Computed values

| Compound | Space group | Method | Remark | ΔE_mix vs. Cmmm TiRh2 and Cmmm TiAu2 [meV atom⁻¹] |
|---|---|---|---|---|
| Ti2Rh3Au | No. 10 | PET-OMat-S (machine-learned potential) | doubtful: the cell and its end members may not have kept one structure | -11.75 |